Simulation summary

At the RPBE//rev-vdW-DF2 level, Rh(PF₃)₂* + AlH₃Cl* -> RhH(PF₃)₂* + AlH₂Cl* on Al/Rh-terminated RhAl (110) (remark: this method puts whole depositions too far uphill) shows a reaction energy at infinite separation of the adsorbed species of -0.36 eV. At the HSE06 ΔSCF on r2SCAN geometries level, P on Si's site in 4H-SiC (P63mc) (4H polytype, charge +1, on the Si site with 4 C at 1.88 to 1.89 Å, atom: Si with 4 C at 1.87 to 1.92 Å, 3.1 Å from the defect) (remark: such values missed their lab check; the frozen core may make Si's shifts 10 to 20% too large) shows a Si 2p binding energy shift with respect to the corresponding site in the pristine bulk of 0.50 eV and a ΔEB(Si 2p) relative to the perfect-crystal Si site average of 0.48 eV. At the rev-vdW-DF2 level, an ordered monolayer of the silanetriol C4H12O3Si (O-H* + R-Si(OH)3 → O-Si(OH)2R* + H2O, R = butyl) on β-Si₃N₄(0001) with OH at 6.0 × 10¹⁴ cm⁻² and NH at 6.0 × 10¹⁴ cm⁻² (coverage 2 molecules nm⁻², 1 per surface cell) (remark: this kind of calculation missed its lab check; such tilts were far too large; the silanes aren't cross-linked) shows a polar angle of the tail axis measured from the substrate normal of 74 °. At the r2SCAN+rVV10//rev-vdW-DF2 level, Ni(iPr-dad)2 adsorbed on Si-terminated NiSi2(111) (iPr-dad: 1,4-diisopropyl-1,4-diazabutadiene) (remark: the same calculation in rev-vdW-DF2 missed its lab check) shows an adsorption energy (negative values indicate binding) of -1.39 eV and an E_f (vs. Ni(s), CH₄(g), NH₃(g), H₂(g)) of 16.49 eV.